Computed values

According to PBEsol on HSE06+D3(BJ) geometries, the model's 2 Al atoms bonded to six O in the amorphous Al2O3 in a stack of amorphous Al2O3 film on SnO(001) (remark: atoms' shifts narrowly missed their lab check; one small model of the interface; the frozen core made Al's shifts 12% off in test molecules) has an average initial-state binding-energy shift ΔE_B of the Al 2p level from its mean in the interior of the amorphous Al2O3 of 0.03 eV, a minimum initial-state Al 2p core-level shift relative to the mean line inside the amorphous Al2O3 of -0.27 eV and a highest initial-state contribution to the aluminum 2p binding-energy shift relative to the mean line inside the a-Al2O3 of 0.32 eV. At the PBEsol on HSE06 geometries level, the model's 15 Al atoms bonded to four N in the Al0.25Ga0.75N in a stack of Al2O3/Al0.25Ga0.75N(0001) stack (remark: atoms' shifts narrowly missed their lab check; one small model of the interface; the glass has partly ordered; the frozen core made Al's shifts 12% off in test molecules) shows an average initial-state Al 2p core-level shift relative to the mean binding energy inside the Al0.25Ga0.75N of 0.00 eV, a lowest initial-state contribution to the aluminum 2p chemical shift from the mean peak position inside the Al0.25Ga0.75N of -0.08 eV and a maximum initial-state chemical shift of the Al 2p binding energy from its average inside the Al0.25Ga0.75N of 0.19 eV. According to PBEsol on HSE06 geometries, the model's 7 Al atoms bonded to three O and one N in the amorphous Al2O3 in a stack of Al2O3/GaN(0001) stack (remark: atoms' shifts narrowly missed their lab check; one small model of the interface; the glass has partly ordered; the frozen core made Al's shifts 12% off in test molecules) has an average initial-state binding-energy shift ΔE_B of the Al 2p level from its mean in the interior of the amorphous Al2O3 of 0.04 eV, a minimum initial-state Al 2p core-level shift relative to the mean line inside the amorphous Al2O3 of -0.13 eV and a highest initial-state contribution to the aluminum 2p binding-energy shift relative to the mean line inside the a-Al2O3 of 0.21 eV. At the PBEsol on HSE06 geometries level, the model's 18 Al atoms bonded to five O in the amorphous Al2O3 in a stack of In-terminated InAs(001)/Al2O3 heterostructure (remark: atoms' shifts narrowly missed their lab check; one small model of the interface; the frozen core made Al's shifts 12% off in test molecules) shows an average initial-state binding-energy shift ΔE_B of the Al 2p level from its mean in the interior of the amorphous Al2O3 of -0.02 eV, a minimum initial-state Al 2p core-level shift relative to the mean line inside the amorphous Al2O3 of -0.70 eV and a highest initial-state contribution to the aluminum 2p binding-energy shift relative to the mean line inside the a-Al2O3 of 0.75 eV. According to PBEsol on HSE06 geometries, the model's 30 Al atoms bonded to four O in the amorphous Al2O3 in a stack of In-terminated InP(001)/Al2O3 heterostructure (remark: atoms' shifts narrowly missed their lab check; one small model of the interface; the frozen core made Al's shifts 12% off in test molecules) has an average initial-state binding-energy shift ΔE_B of the Al 2p level from its mean in the interior of the amorphous Al2O3 of -0.12 eV, a minimum initial-state Al 2p core-level shift relative to the mean line inside the amorphous Al2O3 of -0.73 eV and a highest initial-state contribution to the aluminum 2p binding-energy shift relative to the mean line inside the a-Al2O3 of 0.49 eV. At the PBEsol on HSE06+D3(BJ) geometries level, the model's 24 Al atoms bonded to five O in the amorphous Al2O3 in a stack of amorphous Al2O3 on monolayer MoS2 (remark: atoms' shifts narrowly missed their lab check; one small model of the interface; the frozen core made Al's shifts 12% off in test molecules) shows an average initial-state binding-energy shift ΔE_B of the Al 2p level from its mean in the interior of the amorphous Al2O3 of 0.03 eV, a minimum initial-state Al 2p core-level shift relative to the mean line inside the amorphous Al2O3 of -0.58 eV and a highest initial-state contribution to the aluminum 2p binding-energy shift relative to the mean line inside the a-Al2O3 of 0.75 eV. According to PBEsol on r²SCAN geometries, the model's 29 Al atoms bonded to four O in the amorphous Al2O3 in a stack of amorphous Al2O3 sandwiched between Mo(110) electrodes with 6.2 additional O atoms/nm² (remark: atoms' shifts narrowly missed their lab check; one small model of the interface; the stack has a lower, rebuilt form; the shift's zero is unsure by a few tenths of an eV; the frozen core made Al's shifts 12% off in test molecules) has an average Al 2p binding energy shift without final-state screening, with zero at the mean line in amorphous Al2O3 at a distance of 3 to 5.5 Å from the metal of -0.06 eV, a lower end of the range of initial-state Al 2p XPS shifts relative to the mean line 3 to 5.5 Å away from the metal in amorphous Al2O3 of -0.63 eV and a highest Al 2p binding energy shift without final-state screening, with zero at the mean line in amorphous Al2O3 at a distance of 3 to 5.5 Å from the metal of 0.44 eV. At the PBEsol on r²SCAN geometries level, the model's 2 Al atoms bonded to three O and three W in the amorphous Al2O3 in a stack of W(110)/a-Al2O3/W(110) (remark: atoms' shifts narrowly missed their lab check; one small model of the interface; the stack has a lower, rebuilt form; the shift's zero is unsure by a few tenths of an eV; the frozen core made Al's shifts 12% off in test molecules) shows an average Al 2p binding energy shift without final-state screening, with zero at the mean line in amorphous Al2O3 at a distance of 3 to 5.5 Å from the metal of -0.24 eV, a lower end of the range of initial-state Al 2p XPS shifts relative to the mean line 3 to 5.5 Å away from the metal in amorphous Al2O3 of -0.28 eV and a highest Al 2p binding energy shift without final-state screening, with zero at the mean line in amorphous Al2O3 at a distance of 3 to 5.5 Å from the metal of -0.20 eV.